MnFeF4 [P21/c] / r²SCAN+U shifted to the HSE06 gap / refractive index (589 nm, 29° from c) 1.54 / n (E ∥ b, λ = 589 nm) 1.54 / principal refractive index at 589 nm (50° from a) 1.55
VSe2F5 [P-1] / r²SCAN+U+rVV10 shifted to the HSE06 gap / n_a(589 nm) 0.15 / refractive index (589 nm, 16° from c) 1.79 / index of refraction at 27° to the b-axis for a wavelength of 589 nm 2.47
Mn(OH)F [R3m, no. 160] / r²SCAN+U+rVV10 shifted to the HSE06 gap / refractive index for 589 nm light polarised normal to the c axis 1.59 / n (E ∥ c, λ = 589 nm) 1.56
Rb3Sr2PaS6 [C2/m] / r²SCAN+rVV10 shifted to the HSE06 gap / n(589 nm, E ⊥ ab) 2.09 / n (E ∥ b, λ = 589 nm) 2.14 / n_a(589 nm) 2.14
BiHfTaO6 [P-31c, no. 163] / r²SCAN shifted to the HSE06 gap / refractive index for 589 nm light polarised normal to the c axis 2.30 / n (E ∥ c, λ = 589 nm) 2.24
GaHPo [Cm] / r²SCAN+rVV10 shifted to the HSE06 gap / n (E ∥ c, λ = 589 nm) 2.95 / n_a(589 nm) 3.46 / n (E ∥ b, λ = 589 nm) 3.47
Rb2AgBr2Cl2 [Pmm2, no. 25] / r²SCAN+rVV10 shifted to the HSE06 gap / n_a(589 nm) 1.61 / n (E ∥ b, λ = 589 nm) 1.53 / n (E ∥ c, λ = 589 nm) 1.73
LiCu(SO4)(OH) [P21/m, no. 11] / r²SCAN shifted to the HSE06 gap / refractive index (589 nm, 42° from c) 1.56 / principal refractive index at 589 nm (37° from a) 1.63 / n (E ∥ b, λ = 589 nm) 1.65